Computed values

r2SCAN+rVV10 shifted to the HSE06 gap gives RbMnPS₄ (space group I4/mcm) a refractive index at 589 nm (E ⊥ c) of 1.90 and a refractive index along the c axis at 589 nm of 2.13.

r2SCAN+rVV10 predicts that C₁₈H₃₀CoN₈O₁₀ (space group P1̄) has a N 2p electron count per atom (filled states) of 3.5, an occupied N 2p band centre relative to the VBM of -5.77 eV, a H 1s electron count per atom (filled states) of 0.5 and an occupied H 1s band centre relative to the VBM of -7.17 eV.

DFT-r2SCAN predicts that Ca2H2(CN2) (space group P-3m1) has an energy separation ΔE to the next valence band of 0.67 eV.

DFT-r2SCAN gives AgZn₇Al₄ (space group P3̄m1) a G of 36.2 GPa, a Young modulus of 95.9 GPa, a Poisson ratio (ν) of 0.32, a ρ of 6.13 g cm⁻³, a bulk modulus of elasticity of 89.5 GPa and a Ranganathan–Ostoja-Starzewski anisotropy index of 0.61.

r2SCAN+rVV10 predicts that Rb3PbGe2Cl9 (space group P-3m1) has an electron mass m* in the basal (ab) plane of 0.35 m₀ and an electron effective mass along the c axis of 0.32 m₀.

r2SCAN+rVV10 gives Y₅BiTe₅ (space group C2/m) an imaginary part of the interband dielectric function at 0.5 eV of 12, an imaginary part of the interband dielectric function at 0.75 eV of 7.8, an imaginary part of the interband dielectric function at 1 eV of 2.7, an imaginary part of the interband dielectric function at 1.25 eV of 1.3, an imaginary part of the interband dielectric function at 1.5 eV of 0.88 and an imaginary part of the interband dielectric function at 2 eV of 3.0.

DFT-r2SCAN predicts that NaLi₂RuH₅ (space group Immm) has an electron density-of-states effective mass of 3.4 m₀, an effective density of states for electrons at room temperature of 1.6e+20 cm⁻³, a ΔE to next CB of 2.63 eV, an effective mass (holes) of 3.3 m₀, an effective hole mass for density of states calculations of 15 m₀ and a N_v at room temperature of 1.4e+21 cm⁻³.

r2SCAN shifted to the HSE06 gap gives Li₆MgO₄ (space group P4₂/nmc) a refractive index in the long-wavelength limit of 1.62, a high-frequency dielectric constant of 2.63, an optical constant n at 589 nm of 1.64, a zero-frequency electronic birefringence Δn(0) of 0.007, a birefringence Δn at 589 nm of 0.008 and a constringence of 48.